Simulation summary

Formula & Space group & System & Functional & Remark & Result \\
\hline
MgCuO2 & P4mm & on the lattice of MgSnO2 & rev-vdW-DF2 & doubtful & density of states within about 0.4 eV of the Fermi level 0.321 states/eV per atom \\
Ba1 O9 Ru3 Sr2 & No. 123 & [100] axis strained by -3%, remaining dimensions unchanged & DFT-PBE & - & density of states within about 0.4 eV of the Fermi level 0.563 states/eV per atom; spin polarisation near the Fermi level -2.58 %; largest spin moment on one atom 1.336 μB \\
C3 Ge3 Pb4 Zr2 & No. 156 & - & DFT-PBE & - & density of states within about 0.4 eV of the Fermi level 0.453 states/eV per atom \\
C5 Ge3 Sn3 Ta5 & No. 156 & at 8 gigapascals & DFT (LDA) & - & density of states within about 0.4 eV of the Fermi level 0.525 states/eV per atom \\
Ba1 O20 Sr1 & No. 89 & -2% [110] uniaxial strain & DFT (LDA) & - & density of states within about 0.4 eV of the Fermi level 0.579 states/eV per atom \\
ScTaInC & P3m1 & P3m1 order with 17% unlike pairs & DFT-PBE & - & density of states within about 0.4 eV of the Fermi level 0.370 states/eV per atom \\
Be12 Pt1 & No. 139 & - & AM05 & - & density of states within about 0.4 eV of the Fermi level 0.148 states/eV per atom \\
Cu1 Mn3 Zn4 & No. 229 & biaxial ε$_{∥}$ = -3%, (111) plane & revPBE & - & density of states within about 0.4 eV of the Fermi level 0.507 states/eV per atom; largest spin moment on one atom 3.163 μB \\
C4 Ta1 Ti6 V1 & No. 8 & at 6 gigapascals & DFT (LDA) & - & density of states within about 0.4 eV of the Fermi level 0.644 states/eV per atom \\
SnGe10Si & Pm & +2.25% shear strain between [001] and [010] & DFT (r2SCAN) & - & density of states within about 0.4 eV of the Fermi level 0.032 states/eV per atom; energy relative to the unstrained cell 1.732 meV/atom; shear stress 1.046 GPa \\
Nb1 S7 Se1 W3 & No. 6 & biaxial ε$_{∥}$ = +2%, (001) plane & r2SCAN+rVV10 & doubtful: the average over energy may be far from the value at the Fermi level itself, and can even change the other way & density of states within about 0.4 eV of the Fermi level 0.214 states/eV per atom \\
rock-salt InN & No. 225 & - & DFT-PBE & - & density of states within about 0.4 eV of the Fermi level 0.039 states/eV per atom; shear modulus (Hill average) 95.43 GPa; Young's modulus (Hill average) 238.7 GPa; Poisson's ratio (Hill average) 0.251; longitudinal speed of sound in a polycrystal 5.915 km/s; transverse speed of sound in a polycrystal 3.412 km/s \\
TiV3O8 & Cmmm & - & PW91 & - & density of states within about 0.4 eV of the Fermi level 0.504 states/eV per atom; spin polarisation near the Fermi level 80.23 %; largest spin moment on one atom 0.992 μB \\
N7 Nb1 Ti4 Zr2 & No. 166 & at 12 gigapascals & DFT-PBE & - & density of states within about 0.4 eV of the Fermi level 0.389 states/eV per atom \\
Al1 As3 B2 & No. 187 & at 2 gigapascals & DFT (r2SCAN) & - & density of states within about 0.4 eV of the Fermi level 0.246 states/eV per atom \\
Fe2 Ni9 Pt1 & No. 123 & biaxial ε$_{∥}$ = +4.5%, (100) plane & DFT-PBEsol & - & density of states within about 0.4 eV of the Fermi level 1.128 states/eV per atom; spin polarisation near the Fermi level -52.59 %; largest spin moment on one atom 2.850 μB; energy relative to the unstrained cell 30.53 meV/atom; mean in-plane stress, positive in tension 8.589 GPa \\